a free-standing (011) film of 12 cation layers cut from polar orthorhombic (Pca21) Hf0.5Zr0.5O2, polar axis c, Hf and Zr in alternate planes, with 1 × (F⁻ added on the positive face and O replaced by F on the negative face) per 37 Å² cell / PBEsol on r2SCAN+rVV10 geometries (remark: not checked against measurements) / surface energy (mean of both faces, relative to the crystal and free HF and H2O at 0 K) 0.90 J/m² / energy relative to the bulk monoclinic (P21/c) phase and free HF and H2O at 0 K 229.7 meV per cation / energy of the crystal that it was cut from relative to the bulk monoclinic (P21/c) phase 55.2 meV per cation / vacuum level at the polarization's positive face minus that at its negative face 2.02 eV
zero-bias MIM junction of FE ZrO2(001) (Pca2_1) with Ir(111) on both sides, 8 cation layers thick, fcc Ir strained to match the film, abrupt interfaces, single domain, polarization referenced to cubic fluorite / r2SCAN+rVV10 (remark: not checked against measurements) / mean out-of-plane polar cation-anion offset in the bulk 0.29 Å
NbAs (space group #109), free-standing 1.18 nm thick (001) film, 8 atomic layers thick, inequivalent surfaces, Nb-terminated top covered by an ordered oxygen overlayer at 8.3 atoms nm⁻², T = 300 K, current ∥ the more conductive in-plane ⟨100⟩ axis / PBEsol on rescaled r2SCAN geometries (remark: not checked against measurements) / ballistic conductance per width (Fermi level shifted by -0.2 eV) 6.79 G₀/nm / ballistic conductance per width (Fermi level shifted by -0.1 eV) 6.18 G₀/nm / ballistic conductance per width (Fermi level shifted by +0.1 eV) 4.31 G₀/nm / ballistic conductance per width (Fermi level shifted by +0.2 eV) 4.55 G₀/nm
MeSH adsorbed on Si(100)-(2×1), with one OH and one H on each dimer, and every OH on the same side of the row, undissociated, 0.85 molecules/nm² / rev-vdW-DF2//r2SCAN+rVV10 (remark: not checked against measurements) / adsorption energy (negative if bound) -0.51 eV
5-cation-layer free-standing (111) slab of cubic P-43m HfO2, 2 × (O → NH) per face per cell, cell area 44 Å² / r2SCAN+rVV10 (remark: not checked against measurements; the film left that phase as it relaxed, and what it became depends on the search; sensitive to the arrangement of H) / mean bond length of N bound to 4 cations (at the face with the higher vacuum level) 2.09 Å / mean Bader charge of N bound to 4 cations (at the face with the higher vacuum level) -1.68 e / mean bond length of NH2 bound to 2 cations (at the face with the higher vacuum level) 2.30 Å / mean Bader charge of NH2 bound to 2 cations (at the face with the higher vacuum level) -0.63 e / mean bond length of O bound to 2 cations (at the face with the higher vacuum level) 2.00 Å / mean Bader charge of O bound to 2 cations (at the face with the higher vacuum level) -1.27 e
amorphous oxide with a metal composition of In:Ga:Zn = 1:3:6, O atom (bonded to 1 In and 3 Zn at 1.97 to 2.10 Å), defect-free quenched configuration #1 / HSE06 on r2SCAN geometries (remark: such values missed their lab check; a learned potential made the glass; the sign means little, as η is near 1) / quadrupole coupling C_Q of ¹⁷O -2.51 MHz
corundum (Al2O3), Pd-on-Al substitution (PdAl), minimum-energy configuration at every charge state / DD-r2SCAN (remark: the supercell may bias an open shell's anisotropy; not checked against measurements) / slope of the formation energy with tensile biaxial strain in the (001) plane (charge 0) -199 meV/% / slope of the formation energy with tensile strain under uniaxial stress along [100] (charge 0, minimum over orientations) -101 meV/% / slope of the formation energy with tensile strain under uniaxial stress along [100] (charge 0, maximum over orientations) -42 meV/%
cubic BAs (space group F-43m), C on B's site, neutral, 1 unpaired electron, 1e20 defects/cm³ / PBEsol (partly with r2SCAN force constants) + T-matrix and Boltzmann transport (remark: the same calculation in r2SCAN missed its lab check; leaves out scattering by the defect's spin or reorientation; rough, as its electronic state depends on the k-points; sensitive to a small gap between the defect's levels) / mean phonon-defect scattering rate from the force-constant change alone (1.5 THz) 0.16 ns⁻¹ / mean phonon-defect scattering rate from the force-constant change alone (2 THz) 0.57 ns⁻¹ / mean phonon-defect scattering rate from the force-constant change alone (3 THz) 3.9 ns⁻¹ / mean phonon-defect scattering rate from the force-constant change alone (4 THz) 19 ns⁻¹ / mean phonon-defect scattering rate from the force-constant change alone (6 THz) 26 ns⁻¹ / mean phonon-defect scattering rate from the force-constant change alone (8 THz) 29 ns⁻¹
amorphous InGaZnO4 cooled from the melt at 270 K/ps, O atom (bonded to 1 Ga and 3 Zn; 3.25 Å from the defect) at an O vacancy (charge 0; the missing O was bonded to 1 In, 1 Ga and 2 Zn; nearest metals In at 1.6 Å, Zn at 1.8 Å, Ga at 2.3 Å, Zn at 2.8 Å and Ga at 3.4 Å) / r2SCAN (remark: such values missed their lab check; a learned potential made the glass) / quadrupole coupling C_Q of ¹⁷O -3.46 MHz / field-gradient asymmetry η 0.45
interstitial H in amorphous In-Zn oxide (In:Zn = 1:1), 162-atom sample no. 7 / HSE06 + transition-state theory with r2SCAN prefactors (remark: a learned potential made the glass; the activation energy is too high, to judge by measurements) / log10 of the defect's diffusivity in cm²/s (charge +1, at 100 °C) -16.8 / log10 of the defect's diffusivity in cm²/s (charge +1, at 200 °C) -13.6 / log10 of the defect's diffusivity in cm²/s (charge +1, at 300 °C) -11.5 / log10 of the defect's diffusivity in cm²/s (charge +1, at 400 °C) -10.0
SnZr2C MAX phase, cell and coordinates from the r²SCAN meta-GGA / r2SCAN + Boltzmann transport with a constant mean free path (remark: this method missed its lab check; a component's sign depends on the scattering that is assumed) / ordinary weak-field Hall coefficient at 295 K (negative if electron-like) (field along a) -1.89 ×10⁻¹⁰ m³/C / ordinary weak-field Hall coefficient at 295 K (negative if electron-like) (field along c) -1.46 ×10⁻¹⁰ m³/C / ordinary weak-field Hall coefficient at 295 K (negative if electron-like) (averaged over directions) -1.75 ×10⁻¹⁰ m³/C
rutile TiO2 with 2 N_O + 1 V_O per 16 f.u., lowest-energy configuration found, relaxed to zero stress, space group Cm, parent rutile axes with a ≤ b / PBEsol (remark: not checked against measurements) / lattice constant a 4.605 Å / lattice constant b 4.605 Å / lattice constant c 2.958 Å / volume per formula unit 31.35 Å³ / largest deviation of a cell angle from 90° 1.0 degrees
single Au atom on S-deficient freestanding monolayer 1T-SnS2, one S atom removed from the top surface, as adsorbed, incident from above, supercell with 47 atoms in the sheet / r2SCAN+rVV10 (remark: the spin state depends on the k-mesh) / highest filled level relative to the vacuum (on the atom's side) -5.17 eV / lowest empty level relative to the vacuum (on the atom's side) -5.05 eV
La-doped wurtzite GaN with La on 8.33% of cation sites, Ga44La4N48 SQS (one configuration), (0001) film strained biaxially by +1%, homogeneous +P to -P or reverse switching through the layered hexagonal structure / PBEsol (remark: not checked against measurements) / switching barrier 444.2 meV per formula unit / energy of the reversed state relative to the start, with the dopants left in place 1.2 meV per formula unit / spontaneous polarization (half the charge switched along c) 122.0 μC/cm²
an O vacancy with added NH near the interface of amorphous Al2O3 on amorphous InGaZnO4, 0.2 Å into the amorphous InGaZnO4 from interface 1 / HISS (remark: one site in one model; a metastable level in HSE06; the glass itself may hold the carrier; includes a wider rearrangement of the stack; the same calculation in HSE06 missed its lab check) / transition level above valence band of amorphous InGaZnO4 (+2/+1) 2.57 eV
clean W(110), reaction [C5H7O2]* + Ta(NMe2)5 → NMe2* + [C5H7O2]Ta(NMe2)4* (Ta(NMe2)5 = pentakis(dimethylamido)tantalum) at a full inhibitor layer of acetylacetone (enol) (bound by Hacac → C5H7O2* + ½ H2; 2.7 per nm²), 1.48 nm² periodic slab, gas held at 10 Pa / transition-state theory on optB88-vdW//r2SCAN+rVV10 (remark: not checked against measurements; from a constrained structure, not a true saddle; with estimated vibrations) / log10 of the rate constant of the reaction from the adsorbed state in s⁻¹ (250 °C) -43.2
α-cristobalite SiO2(101) terminated by 4.9 non-geminal single silanol groups per nm², reaction O-HfI3* + NH3 → O-HfI2(NH2)* + HI (co-reactant's ligand exchange; following O-H* + HfI4 → O-HfI3* + HI; the grafted Hf is bonded to one O and one OH of the surface), in-plane supercell area 1.63 nm² / rev-vdW-DF2//r2SCAN+rVV10 (remark: r2SCAN+rVV10 missed its lab check on barriers; a lower path may exist) / activation barrier (from the adsorbed state) 1.68 eV / transition-state energy (relative to the separated reactants) 0.56 eV / reverse barrier (from the adsorbed products) 0.32 eV / overall barrier (largest rise from any state to a later one, desorption included) 1.89 eV
the reaction SiH3OC(CH3)(CHC(CH3)(O))* → SiH2OC(CH3)(CHC(CH3)(O))* + H* on Si-terminated CoSi2(111) / harmonic transition-state theory on r2SCAN+rVV10//rev-vdW-DF2 (remark: the same calculation in rev-vdW-DF2 missed its lab check on barriers; a lower, chelated state may have been missed; the saddle is mainly another motion than the bond's breaking) / log10 of the forward rate constant in s⁻¹ (200 °C) 10.2 / log10 of the forward rate constant in s⁻¹ (300 °C) 10.5 / log10 of the forward rate constant in s⁻¹ (400 °C) 10.7
Ta-doped β-Ga2O3 (C2/m, 1.67% of Ga sites substituted, 6.3×10²⁰ cm⁻³), neutral impurity under periodic boundary conditions, site surrounded by 6 O, cell held at the undoped r2SCAN lattice, without spin-orbit coupling / LAK on r2SCAN geometries (remark: the same calculation in HSE06 missed its lab check) / calculated change in the band gap (undoped host with as many electrons in jellium) -0.003 eV / rise of the absorption edge (undoped host with as many electrons in jellium) 0.826 eV / optical effective mass (undoped host with as many electrons in jellium) 0.393 m_e / unscreened plasma energy (undoped host with as many electrons in jellium) 1.49 eV
monocation [La(HPO4)(H2O)8]⁺ in water solution, capped square antiprismatic, singlet, ligand bound by 1 phosphoryl O, protonated at phosphoryl O; ligand, in any protonation state: phosphate / B3LYP-D4/C-PCM with no outer waters / O-H bond length of the most positive H 0.970 Å / zero-point energy 575.9 kJ/mol / coordination number of La 9
a-Ga-Zn-O (cation ratio Ga:Zn = 1:2), Ga atom (bonded to 4 O; 3.19 Å from the defect) at an O vacancy holding one H (charge +1; as H on metal; the missing O was bonded to 2 Ga and 1 Zn; nearest metals Ga at 1.8 Å, Zn at 1.9 Å, Zn at 2.5 Å, Ga at 3.2 Å and Zn at 3.6 Å) / LAK on r2SCAN geometries (remark: such values missed their lab check; a learned potential made the glass; includes a lasting rearrangement of the glass) / quadrupole coupling C_Q of ⁷¹Ga -25.3 MHz
Ge-I, B on a lattice site next to an O interstitial (B(Ge)–O(i)), minimum-energy configuration at every charge state / HSE06 / relaxation volume (charge -1, Fermi level at the valence band top) -4.1 Å³ / relaxation volume (charge -1, Fermi level at the conduction band bottom) -12.3 Å³ / slope of the formation energy with tensile biaxial strain in the (001) plane (charge -1, Fermi level at the valence band top, minimum over orientations) 15 meV/% / slope of the formation energy with tensile biaxial strain in the (001) plane (charge -1, Fermi level at the valence band top, maximum over orientations) 29 meV/% / slope of the formation energy with tensile strain under uniaxial stress along [110] (charge -1, Fermi level at the valence band top, minimum over orientations) -41 meV/% / slope of the formation energy with tensile strain under uniaxial stress along [110] (charge -1, Fermi level at the valence band top, maximum over orientations) 56 meV/%
amorphous oxide with a metal composition of In:Ga:Zn = 5:1:3, O atom (bonded to 2 In and 2 Zn at 1.94 to 2.26 Å), defect-free quenched configuration #4 / r2SCAN with semicore states (remark: such values missed their lab check; a learned potential made the glass) / quadrupole coupling C_Q of ¹⁷O -0.77 MHz
N in place of O at the 180° domain wall on (100) in polar orthorhombic (Pca21) Hf0.5Zr0.5O2, with the tetragonal pattern reversed and the polar layers in register, cations ordered in planes that alternate along c, charge -1, defect at (0.25, 0.75, 0.25) of the non-polar parent's cell, 3-fold O site, one defect per 51 Å² of wall / r2SCAN+rVV10 (remark: not checked against measurements; uncorrected for its images' field, which can attract the wall) / size of its energy difference between the two domains 0.003 eV